DFT results

formula & case & functional & remark & electric quadrupole interaction constant C_Q(⁶⁷Zn) [MHz] & asymmetry η$_{Q}$ of the quadrupole coupling tensor \\
\hline
a-InGaZnO$_{4}$ at a low density of 4.75 g/cm³ & Zn atom (neighbours O at 1.84, 1.87 and 1.94 Å; nearest metal Ga at 2.71 Å; 2.36 Å from the defect) at an O vacancy (charge +2; the missing O was bonded to 1 In, 1 Ga and 1 Zn; nearest metals In at 2.3 Å, Zn at 2.4 Å, Ga at 2.7 Å, Zn at 2.9 Å and Zn at 3.5 Å) & HSE06 on r2SCAN geometries & such values missed their lab check; a learned potential made the glass; includes a lasting rearrangement of the glass & 51.5 & 0.55 \\